Computed values

| formula | symmetry | case | theory | remark | isotropic ²⁵Mg hyperfine coupling a [MHz] | axial ²⁵Mg hyperfine coupling b (A∥ = a + 2b) [MHz] |
|---|---|---|---|---|---|---|
| m-ZrO2 | - | Ti–Mg defect pair (Ti_Zr–Mg_Zr), charge -1, spin 1/2, about C1 symmetry, nucleus: Mg with 6 O at 2.10 to 2.27 Å, part of the defect, 2.17 Å from the atom with the most spin | HSE06 | this charge is never the stable one; the isotropic part lacks core polarization | 2.23 | -0.26 |
| MgO | Fm-3m | Ga on Mg's site next to a vacancy of Mg, charge +2, spin 3/2, about C2v symmetry, nucleus: Mg with 6 O at 2.03 to 2.20 Å, 4.78 Å from the atom with the most spin, mean of 2 alike | r2SCAN on HSE06 geometries | the isotropic part lacks core polarization | 1.15 | -0.19 |
| beta-Ga2O3 | C2/m | Be on Ga's site next to Mg on Ga's site, charge -1, spin 1/2, on the Ga site with 4 O at a mean 1.84 Å and the Ga site with 6 O at a mean 2.00 Å, about C1 symmetry, nucleus: Mg with 6 O at 2.00 to 2.17 Å, part of the defect, 2.17 Å from the atom with the most spin | PBEsol on HSE06 geometries | the isotropic part lacks core polarization | 1.60 | -0.16 |
| α-Al2O3 | R-3c | Mg on Al's site next to interstitial Cu, charge -1, spin 1/2, about C3 symmetry, nucleus: Mg with 6 O at 1.91 to 2.20 Å, part of the defect, 2.48 Å from the atom with the most spin | HSE06 | this charge is never the stable one; the isotropic part lacks core polarization | -0.44 | -0.08 |
| c-BN | - | Mg–C defect pair (Mg_B–C_B), charge -1, spin 1/2, about C1 symmetry, nucleus: Mg with 4 N at 1.82 to 1.84 Å, part of the defect, 2.61 Å from the atom with the most spin | r2SCAN on HSE06 geometries | this charge is never the stable one; the isotropic part lacks core polarization | -1.27 | -0.33 |
| monoclinic HfO2 | P2_1/c | Sn–Mg defect pair (Sn_Hf–Mg_Hf), charge -1, spin 1/2, about C1 symmetry, nucleus: Mg with 6 O at 2.01 to 2.25 Å, part of the defect, 2.17 Å from the atom with the most spin | HSE06 | this charge is never the stable one; the isotropic part lacks core polarization | 2.00 | -0.25 |